Q: What does DFT (PBEsol) give for Ti substituting for Sb in LiTl2SbCl6 (C2/m) (1 in 4)?
A: The energy of substitution is -3.0 eV.

Task: estimate the r2SCAN+D3(BJ) result for a tantalum substitutional on tungsten (site 2 of 2) in MoTiW2Se8 (Cm, no. 8) (1 in 4).
Answer: energy of substitution -0.9 eV

Q: What does DFT (PBEsol) give for Ra substituting for Cs in Cs2ThBrI5 (I4mm) (1 in 8)?
A: The energy of substitution is 0.7 eV.

Task: estimate the DFT (PBEsol) result for a phosphorus substitutional on nitrogen (next to 3 Hf and 3 V) in Ga2V3HfN2 (P3m1, no. 156) (1 in 8) (remark: doubtful).
Answer: energy of substitution 2.8 eV

Task: estimate the DFT (PBEsol) result for a zirconium substitutional on cobalt in L10 PtCo (1 in 16).
Answer: energy of substitution -2.2 eV

Q: What does DFT (r2SCAN) give for a bromine substitutional on tellurium in V2Te (P4/nmm, no. 129) (1 in 8) (remark: doubtful: it includes the strain energy of another functional's geometry)?
A: The energy of substitution is -0.1 eV.

Q: What does r2SCAN+rVV10 give for an antimony substitutional on tellurium in ordered WSe1.5Te0.5 (Pmm2, no. 25) (1 in 4)?
A: The energy of substitution is 1.4 eV.

Task: estimate the DFT (r2SCAN) result for a bismuth substitutional on cobalt in full-Heusler Co2FeGe (1 in 16).
Answer: energy of substitution 6.3 eV

Q: What does DFT (PBEsol) give for La substituting for Y in tetragonal YC2 (I4/mmm) (1 in 8)?
A: The energy of substitution is 0.5 eV.

Task: estimate the r2SCAN+rVV10 result for a selenium substitutional on germanium in GeSb2Te4 (R3m, no. 160) (1 in 4) (remark: doubtful).
Answer: energy of substitution 0.8 eV

Q: What does DFT (PBEsol) give for a zinc substitutional on platinum (5-fold site) in GaPt2CaSi (Cmme, no. 67) (1 in 12)?
A: The energy of substitution is 1.5 eV.

Task: estimate the hybrid DFT (HSE06) result for a sodium substitutional on zirconium in ZrHfAsP (P6_3mc, no. 186) (1 in 8) (remark: doubtful).
Answer: energy of substitution 2.9 eV

Task: estimate the DFT (PBEsol) result for a silver substitutional on palladium (7-fold site) in Pd8PtSr3 (C2/m, no. 12) (1 in 24).
Answer: energy of substitution 0.3 eV

Task: estimate the hybrid DFT (HSE06) result for Cd substituting for Ga (site 4 of 5) in Ga5AlNP5 (Pm) (1 in 10) (remark: doubtful: it includes the strain energy of another functional's geometry).
Answer: energy of substitution 1.9 eV

Task: estimate the WC result for a lead substitutional on gallium (next to 3 As and 1 P) in Ga7P4As3 (Imm2, no. 44) (1 in 14) (remark: doubtful: it includes the strain energy of another functional's geometry).
Answer: energy of substitution 2.1 eV

Task: estimate the r2SCAN+rVV10 result for Al substituting for Ge (next to 4 Ir and 5 Ni) in IrNi3Ge2 (Pmc21) (1 in 8).
Answer: energy of substitution -0.8 eV

Q: What does DFT (LDA) give for a manganese substitutional on nickel in NiSi2 (I4/mmm, no. 139) (under -0.75% of biaxial strain in the (001) plane, 1 in 8)?
A: The energy of substitution is -0.2 eV.

Q: What does vdW-DF2 give for an arsenic substitutional on tellurium (site 1 of 3) in Hg2Cd2STe3 (Pmm2, no. 25) (1 in 12) (remark: doubtful: it includes the strain energy of another functional's geometry)?
A: The energy of substitution is 1.1 eV.

Q: What does vdW-DF2 give for Zn substituting for Ga (site 1 of 3) in InGa5P4As2 (C222) (1 in 10) (remark: doubtful: it includes the strain energy of another functional's geometry)?
A: The energy of substitution is 0.3 eV.

Q: What does DFT (r2SCAN) give for a zinc substitutional on aluminum in AlAuLu (P31m, no. 157) (1 in 9)?
A: The energy of substitution is 0.5 eV.

Q: What does DFT (r2SCAN) give for Si substituting for In in Y2ScInN4 (R3m) (1 in 4)?
A: The energy of substitution is 0.2 eV.

Q: What does BEEF-vdW give for a lead substitutional on indium (site 2 of 5) in GaIn5Se6 (P3m1, no. 156) (1 in 20)?
A: The energy of substitution is 1.1 eV.

Task: estimate the hybrid DFT (HSE06) result for Se substituting for P (3-fold site) in RhNiP (P31m) (1 in 9) (remark: doubtful: it includes the strain energy of another functional's geometry).
Answer: energy of substitution 1.6 eV

Q: What does DFT (r2SCAN) give for a chromium substitutional on tungsten in β-WSi2 (1 in 9)?
A: The energy of substitution is 0.1 eV.

Q: What does PET-MAD-S 1.6+D3(BJ) (machine-learned potential) give for an arsenic substitutional on selenium (6-fold site) in Sb2SeTe2 (P-1, no. 2) (1 in 6)?
A: The energy of substitution is 0.8 eV.

Q: What does DFT (PBEsol) give for a ruthenium substitutional on iridium in Zn5CuIr2 (I4/mmm, no. 139) (1 in 8)?
A: The energy of substitution is 0.3 eV.

Task: estimate the hybrid DFT (HSE06) result for a tungsten substitutional on vanadium in m-VLaO4 (1 in 4).
Answer: energy of substitution 2.5 eV

Q: What does BEEF-vdW give for Pt substituting for Co in UCo (I213) (1 in 16)?
A: The energy of substitution is -0.4 eV.

Q: What does MS-PBEl give for an antimony substitutional on silicon in orthorhombic Ba2SiO4 (Pnma, no. 62) (1 in 4) (remark: doubtful: it includes the strain energy of another functional's geometry)?
A: The energy of substitution is 6.5 eV.

Q: What does MACE-MPA-0 (machine-learned potential) give for a lutetium substitutional on barium in Nb5Ba2O9 (P4/mmm, no. 123) (1 in 4)?
A: The energy of substitution is 1.5 eV.

Q: What does DFT (r2SCAN) give for a niobium substitutional on zirconium (site 3 of 3) in Zr3HfC2N2 (Pmm2, no. 25) (1 in 12)?
A: The energy of substitution is 1.1 eV.

Q: What does WC give for Zr substituting for Ti (site 1 of 2) in Ti2NbMo3N6 (R3) (1 in 8) (remark: doubtful: it includes the strain energy of another functional's geometry)?
A: The energy of substitution is 0.7 eV.